Computed values

* KRhSe₂ (P-3m1, trigonal), (10-10)-oriented surface, 16.5 Å thick: DFT (PBEsol) surface energy 0.53 J m⁻²
* Sc3Zr (P4/mmm), (110) surface, 6.8 Å film: DFT-LDA (remark: doubtful: it includes the strain energy of another functional's geometry) surface energy 1.48 J m⁻²